First-principles data

When FeMg6Ge2 (P-62m) (-4.5% biaxial strain in the (11-20) plane) is calculated with PBEsol+DMFT, the largest persistent d-electron local moment in the paramagnet is 1.590 μ_B, the largest instantaneous d-shell magnetic moment is 2.099 μ_B and the quasiparticle mass enhancement 1/Z is 3.787.